Computed values

Within DFT (r2SCAN), Ba2Cu2GaF12 [P-1, #2] is found to have a hole mass (at 4° from a) of 5.2 m_e and a hole mass (along [01−1]) of 48 m_e. Within DFT (r2SCAN), Sm4Fe3B6 [C2/m] is found to have a bulk modulus of 95 GPa. Within r²SCAN+rVV10, Cs3AcSb2O6 [P-3m1, #164] is found to have an electron mass (in the ab plane) of 1.0 m_e and an electron mass (along c) of 7.9 m_e. Within DFT (r2SCAN), Rb3TaF7 [Cm, #8] is found to have a magnetisation of 0.054 T. Within DFT (r2SCAN), Sc4C2BiAs [P-6m2] is found to have an energy of formation of -0.89 eV/atom. Within r²SCAN+U, Na3Sr2EuBiAs2 [Amm2] is found to have a mean spins with what they induce (Eu) of 6.98 μB. Y2MnB6 [Pbam, #55] was studied in DFT (r2SCAN), where its mean Bader charge (Y) equals 1.69 e, its mean Bader charge (Mn) equals 0.63 e and its mean Bader charge (B) equals -0.67 e. Within DFT (r2SCAN), Er3Ni6Ga2 [Im-3m, #229] is found to have a volume of 15.3 Å³/atom.